Computed values

Formula, Case, Functional, Remark, Si 2p binding energy shift with respect to the same atom without the defect [eV], Initial-state component of the Si 2p CLS vs. the same atom in the defect-free cell [eV], Final-state relaxation contribution to the Si 2p BE shift vs. the same atom with no defect [eV]
Si4O5N2/Si(001) interface, "Si atom (bonded to 1 P at 2.29 Å and 3 Si at 2.32 to 2.34 Å; bonded to the added P; 2.3 Å into the Si from the interface) at a Si dangling bond (backed by three Si, a model of the Pb1 centre) with P in place of the Si (charge 0; 0.9 Å into the Si from the interface) in a stack", PBEsol ΔSCF on HSE06 geometries, atoms' shifts narrowly missed their lab check; one small model of the interface; the frozen core made Si's shifts 12% too large in test molecules, 0.37, 0.40, -0.03